DFT results

vdW-DF3-opt2 gives the (0001) facet of Sn4SbTe7 (P-3m1) a surface energy σ of 0.22 J/m².
r2SCAN gives the (31-1) facet of SrAl4O7 (strontium dialuminate) (C2/c) a surface energy σ of 1.34 J/m².
r²SCAN+rVV10 gives the (001) facet of Hg3BeSe4 (I-42m) a χ (semilocal DFT) of 4.97 eV and an ionization potential (semilocal DFT) of 5.34 eV.
r2SCAN predicts that SrFeIrO6 (C2) has a formation energy of -1.53 eV/atom.
r2SCAN predicts that Mo11OsSi24 (P1) has a volume per atom of 13.3 Å^3/atom.
HSE06, as a correction to r²SCAN gives the (110) facet of MgGa2SiN4 (I-42m) (remark: from the mean of two faces 0.9 eV apart) a HSE06 electron affinity of 2.42 eV and a HSE06 ionization potential of the most stable surface of 6.60 eV.
LDA predicts that ε-cobalt monosilicide has a volume per atom of 10.3 Å^3/atom.
r2SCAN predicts that the (11-20) surface of Pb2GeTeSe2 (P3m1) (remark: on (11−20), C next to Pb, H to Ge) has a r2SCAN activation energy for dissociation of adsorbed CH4 of 2.31 eV, a r²SCAN barrier height Eb for dissociative chemisorption of gaseous CH4 of 2.212 eV, a r2SCAN dissociative adsorption energy of CH4 (adjacent fragments) of 1.56 eV and a r2SCAN transition-state energy for CH4 dissociation of 2.21 eV.
r2SCAN predicts that Sc3Co2In4 (P-6) has a bulk elastic modulus of 83 GPa.
r2SCAN predicts that Ti2ON (P4/mmm) has a crystallographic density Dx of 5.46 g/cm³, an energy above the convex hull of competing phases of 130 meV/atom, an atomization energy per atom of 6.49 eV/atom and a density of states at the Fermi level of 0.52 per eV per atom.
r²SCAN+rVV10 predicts that Na3BN2 (P21/c) has a bulk elastic modulus of 53 GPa.
HSE06 predicts that PdSnS (P2_13) has a calculated energy gap of 0.35 eV.
r²SCAN+rVV10 predicts that Er3NiGaS7 (P63) has a crystallographic density Dx of 6.05 g/cm³ and an energy above the convex hull of competing phases of -1 meV/atom.
r2SCAN gives the (100) facet of olivine-type Ca2GeS4 a surface energy σ of 0.58 J/m².
PBEsol gives A15 Mo3Si (Pm-3n) a magnetization M of 0.00 μB/atom.
r²SCAN+rVV10 gives ordered In0.5Al0.5Bi (P-4m2) a bulk elastic modulus of 42 GPa.
HSE06 gives Mg2GeSiN4 (I-42m) a magnetization M of 0.00 μB/atom.
r²SCAN+rVV10 predicts that the (0001) facet of PbHgO2 (R-3m) (remark: a learned potential puts a cut that couldn't be used 0.32 J/m² lower; the crystal distorts in a learned potential) has a χ (semilocal DFT) of 2.88 eV and an ionization potential (semilocal DFT) of 4.19 eV.
RPBE gives the (110) facet of ordered In0.75Ga0.25Te (I-42m) (remark: may be polar) a surface energy σ of 0.22 J/m².
r2SCAN gives MnNbO4 (P-1) a magnetization M of 0.00 μB/atom.
r2SCAN predicts that the (112) facet of TbTi2Ga4 (I4/mmm) has a WF of 3.91 eV.
r2SCAN predicts that Ta2Pd5Pt5 (C2/m) has a rigidity modulus of 92 GPa and a modulus of elasticity of 243 GPa.
r²SCAN+rVV10 predicts that the (110) surface of YZr2N3 (I4/mmm) has a WF of 1.88 eV.
HSEsol gives Ag16In7GaAl8Se32 (I-4) a calculated fundamental gap including spin–orbit effects of 1.50 eV, a crystallographic density Dx of 5.46 g/cm³ and an energy above the convex hull of competing phases of 1 meV/atom.